According to r2SCAN+U+rVV10, V3Si2O8 (Cmce) has a magnetization M of 0.00 μB per atom.
According to HSE06, marcasite-type RuAs$_{2}$ (Pnnm, no. 58) has a magnetization M of 0.00 μB per atom.
At the r²SCAN level, tetragonal Ga2 Mg4 N1 (I4$_{1}$/amd, no. 141) shows a magnetization M of 0.00 μB per atom.
At the r²SCAN level, tetragonal Ba2 In1 Na2 (I4/mmm, no. 139) shows a magnetization M of 0.00 μB per atom.
At the r²SCAN level, trigonal La2 O2 Se1 (P$\bar{3}$m1, no. 164) shows a magnetization M of 0.00 μB per atom.
According to r²SCAN, Mn4Fe2Ga3 (I4/mmm) has a magnetization M of 0.00 μB per atom.
According to r²SCAN, monoclinic Ba2 O6 Os1 Pr1 (C2/m, no. 12) (remark: 4f moments left out) has a magnetization M of 0.00 μB per atom.
At the r²SCAN level, tetragonal Hf1 Hg6 (P4/mmm, no. 123) shows a magnetization M of 0.00 μB per atom.
According to r²SCAN, Ti10HgPbSb4 (I422) has a magnetization M of 0.00 μB per atom.
According to HSEsol, Ga2Te3 (Cc) has a magnetization M of 0.00 μB per atom.
At the r²SCAN level, Rh5Sn (Cmmm) shows a magnetization M of 0.00 μB per atom.
At the r2SCAN+rVV10 level, titanite-type CaAlTaO$_{5}$ shows a magnetization M of 0.00 μB per atom.